First-principles data

Compound; Space group; Theory; Result; expt.
ScHfN; R3m; r²SCAN; "ρ 8.62 g/cm3; energy relative to competing phases 39 meV/atom; crystal binding energy relative to isolated atoms 6.49 eV atom⁻¹; density of states at the Fermi energy 0.35 per eV per atom"; -
Cu2 Ge1 Te4 Zn1; I-4, tetragonal; r2SCAN+rVV10; "ρ 6.02 g/cm3; energy relative to competing phases 11 meV/atom; crystal binding energy relative to isolated atoms 3.21 eV atom⁻¹"; Cu2 Ge1 Te4 Zn1 (stannite, I-42m): density = 6.067 g/cm³ (300 K, X-ray)
Ag2 Ge1 S3; Cc, monoclinic; r2SCAN+rVV10; "ρ 5.07 g/cm3; energy relative to competing phases -6 meV/atom; crystal binding energy relative to isolated atoms 3.56 eV atom⁻¹"; Ag2 Ge1 S3 (orthorhombic, Cmc21): density = 4.828 g/cm³ (calculated from lattice parameters, X-ray)
Si16 Ta7 W1; F222, orthorhombic; r²SCAN; "ρ 9.20 g/cm3; energy relative to competing phases 17 meV/atom; density of states at the Fermi energy 0.25 per eV per atom"; -
thorium nitride fluoride; R-3m, rhombohedral; r2SCAN+rVV10; "ρ 9.43 g/cm3; energy relative to competing phases -117 meV/atom; crystal binding energy relative to isolated atoms 7.19 eV atom⁻¹"; -
Br1 Mg2 P1; R-3m, rhombohedral; r²SCAN; "ρ 3.07 g/cm3; energy relative to competing phases 81 meV/atom; crystal binding energy relative to isolated atoms 3.11 eV atom⁻¹"; -
Al3 C3 La1; P63/mmc, hexagonal; r²SCAN; "ρ 4.52 g/cm3; energy relative to competing phases 49 meV/atom; crystal binding energy relative to isolated atoms 5.63 eV atom⁻¹; density of states at the Fermi energy 0.06 per eV per atom"; -
Al3 La12 N6 Th1; P4/mmm, tetragonal; r²SCAN; "ρ 6.33 g/cm3; crystal binding energy relative to isolated atoms 5.24 eV atom⁻¹; density of states at the Fermi energy 0.474 per eV per atom"; -